First-principles data

When the (20-21) face of hexagonal Al3Th (space group P63/mmc) is calculated with r2SCAN meta-GGA, the E_vac − EF is 4.01 eV.
When the (111) face of orthorhombic Hf2O (space group Pnnm) is calculated with r2SCAN meta-GGA, the E_vac − EF is 3.77 eV.
We ran r2SCAN meta-GGA on the (110) face of tetragonal Y3C5 (space group P4/mmm) and found that its E_vac − EF is 2.26 eV.
We ran r2SCAN meta-GGA on the (111) face of orthorhombic WYN2 (space group Pnma) and found that its E_vac − EF is 3.53 eV.